{"compound": "Lu2CuGa8", "space_group": "No. 123", "method": "r2SCAN", "near-Fermi-level density of states (DOS, window half-width ≈ 0.4 eV) [states/eV per atom]": 0.340, "VRH shear modulus G [GPa]": 38.80, "Young's modulus (Voigt–Reuss–Hill average) [GPa]": 100.3, "elastic stiffness constant C11 [GPa]": 133.3, "elastic stiffness constant C12 [GPa]": 49.75, "elastic stiffness constant C13 [GPa]": 54.14}
{"compound": "ordered Sn0.25Si0.75", "space_group": "No. 156", "system": "at p = 6 GPa", "method": "rev-vdW-DF2", "near-Fermi-level density of states (DOS, window half-width ≈ 0.4 eV) [states/eV per atom]": 0.167}
{"compound": "ordered W0.5Mo0.5Se0.75Te1.25", "space_group": "No. 6", "method": "rev-vdW-DF2", "near-Fermi-level density of states (DOS, window half-width ≈ 0.4 eV) [states/eV per atom]": 0.313}
{"compound": "MgZn2Sn3O6", "space_group": "No. 99", "method": "vdW-DF-cx", "near-Fermi-level density of states (DOS, window half-width ≈ 0.4 eV) [states/eV per atom]": 0.090}
{"compound": "WFe", "space_group": "No. 65", "method": "WC", "near-Fermi-level density of states (DOS, window half-width ≈ 0.4 eV) [states/eV per atom]": 0.822, "maximum site-projected spin moment [μB]": 1.858}
{"compound": "MnFe3Ni12", "space_group": "No. 123", "system": "(001)-plane biaxial strain: -1.6%", "method": "PBEsol", "near-Fermi-level density of states (DOS, window half-width ≈ 0.4 eV) [states/eV per atom]": 0.845, "near-EF spin polarization [%]": -37.44, "maximum site-projected spin moment [μB]": 3.068, "strain energy [meV atom⁻¹]": 5.456, "⟨σ∥⟩ (tension positive) [GPa]": -5.191}
{"compound": "Sb2GaAs3", "space_group": "No. 156", "method": "PBEsol", "near-Fermi-level density of states (DOS, window half-width ≈ 0.4 eV) [states/eV per atom]": 0.304}
{"compound": "Hf4Ni7Ge6", "space_group": "No. 229", "system": "uniaxially strained by -0.8% along [001]", "method": "LDA", "near-Fermi-level density of states (DOS, window half-width ≈ 0.4 eV) [states/eV per atom]": 0.735}